amorphous Ti₂₀.₅Zr₈.₅Al₅.₁O₆₅.₈; r2SCAN+rVV10 (remark: a learned potential made the glass); average BEC of Al: 3.23 e; average BEC of O: -2.51 e; average BEC of Ti: 4.97 e; average BEC of Zr: 5.43 e